Calculated properties

## Ta4W5 (P-3m1)
MS-B86bl results
calculated E_gap: 0.00 eV

## C17H15NO4 (P1)
r2SCAN0 results
calculated E_gap: 4.40 eV

## palladium germanide (Pd₄Ge) (P4/nbm)
DFT-HSE06 results
calculated E_gap: 0.00 eV

## Ti-Pt-Ni compound Ti₂Pt₃Ni₃ (Pmmm), uniaxial [010] strain of -1%
DFT-r2SCAN results
calculated E_gap: 0.00 eV

## magnesium cadmium zinc telluride (Mg₂CdZnTe₄) (Cm), uniaxial [001] strain of -1.5%
DFT-HSE06 results
calculated E_gap: 2.28 eV

## Nb3MoCu2Al6 (P3m1), +3% shear strain between [11-20] and [0001]
DFT-r2SCAN results
calculated E_gap: 0.00 eV

## Zr-Ta-Fe compound ZrTa₂Fe₃ (P4/mmm)
AM05 results
calculated E_gap: 0.00 eV

## C₆H₈Cl₆Cu₂N₄ (P1̄)
M11 results
remark: not the ground state
calculated E_gap: 8.25 eV

## yttrium scandium oxide (Y₃ScO₆) (R3̄)
AM05 results
calculated E_gap: 4.67 eV

## vanadium chromium boride (VCrB₂) (Amm2)
revTPSS results
calculated E_gap: 0.00 eV

## V-Cr-Ru compound V₅CrRu₄ (P4/mmm)
DFT-r2SCAN results
calculated E_gap: 0.00 eV

## V2Pd3Au3 (Fmmm)
LDA+SOC results
calculated E_gap: 0.00 eV